Calculated properties

Formula	Symmetry	Case	Method	Remark	Result
Cu3Au-type VIr₃	-	+3% uniaxial strain along [001], other dimensions held	MGGAC	-	DOS within ~0.2 eV of E_F 0.472 states/eV per atom; average Fermi velocity 5.169 10⁵ m/s
Ga₃B₂NSb₄	#160	-	optB86b-vdW	-	DOS within ~0.2 eV of E_F 0.182 states/eV per atom
Sc₂In₂N	#166	-	HSE06	-	DOS within ~0.2 eV of E_F 0.459 states/eV per atom
Ru₂RhAl₃	#65	-	PBEsol	-	DOS within ~0.2 eV of E_F 0.647 states/eV per atom
HfRuRhGa	#216	+4.5% biaxial strain in the (001) plane	LDA (VWN)	-	DOS within ~0.2 eV of E_F 0.205 states/eV per atom; average Fermi velocity 3.723 10⁵ m/s
RuCuBi₂O₆	#146	at 6 GPa	optPBE-vdW	not the ground state	DOS within ~0.2 eV of E_F 0.405 states/eV per atom; spin polarization ratio near the Fermi energy 0.87 %; largest atomic spin magnetic moment 1.428 μB
ScGe	Cmcm	+1.5% shear strain between [001] and [100]	GAM	-	DOS within ~0.2 eV of E_F 0.494 states/eV per atom; average Fermi velocity 4.985 10⁵ m/s; strain energy per atom 1.880 meV atom⁻¹; shear stress 2.092 GPa
AuNi2Zn	I-4m2	-	r²SCAN	-	DOS within ~0.2 eV of E_F 1.029 states/eV per atom; average Fermi velocity 2.466 10⁵ m/s; direction-averaged Drude plasma frequency 4.729 eV; intraband plasma energy for polarisation parallel to the basal plane 4.500 eV; Drude plasma energy ħω_p along the c axis 5.157 eV; mean ρ_0 × λ over crystal directions 9.475 10⁻¹⁶ Ω m²
ZrNb₂WP₄	#25	-	r²SCAN	-	DOS within ~0.2 eV of E_F 0.362 states/eV per atom
CdYZn4	P6/mmm	-	PBEsol	-	DOS within ~0.2 eV of E_F 0.455 states/eV per atom; direction-averaged Drude plasma frequency 5.692 eV; intraband plasma energy for polarisation parallel to the basal plane 5.371 eV; Drude plasma energy ħω_p along the c axis 6.285 eV; mean ρ_0 × λ over crystal directions 10.99 10⁻¹⁶ Ω m²; resistivity–mean free path product in the basal plane 12.32 10⁻¹⁶ Ω m²
LaScAs	#129	-	vdW-DF3-opt2	-	DOS within ~0.2 eV of E_F 1.264 states/eV per atom
ZrZnSn₂	#123	at 1.5 GPa	HSE06	-	DOS within ~0.2 eV of E_F 0.451 states/eV per atom; average Fermi velocity 7.619 10⁵ m/s